ZrTiSi4 [No. 12], (100) biaxial strain, ε = -1.6%; DFT-PBEsol; cell parameter a: 14.16 Å; b-axis lattice constant: 3.547 Å; lattice constant c: 7.100 Å; mass per unit volume: 4.683 g/cm^3; average nearest-neighbor distance ⟨dNN⟩: 2.482 Å; d_min(Si–first shell): 2.334 Å